Crystal, System, Functional, Remark, Result
free-standing (101) slab of polar orthorhombic (Pca21) HfO2 with 8 cation layers, "polar axis ∥ c, 1 × (O → N at the P+ surface, O → F at the P− surface)/36 Å²", r²SCAN+rVV10, not checked against measurements; the k-mesh can miss a band edge, ionization energy I at the face with positive polarization charge 6.43 eV; IP (P⁻ surface) 7.16 eV; electron affinity (positive polarization face) 2.38 eV; electron affinity (negative polarization face) 3.10 eV; calculated band gap (counting any surface states) 4.05 eV
"free-standing ZrO2 slab (parent phase: monoclinic P21/c, orientation: (-111), cation layers: 5)", surface loading of 3 H2O for every 44 Å² of each face, r²SCAN+rVV10, the same calculation in HSE06 missed its lab check; sensitive to the arrangement of H; the k-mesh can miss a band edge, ionization energy from the bulk VBM averaged over both surfaces 6.21 eV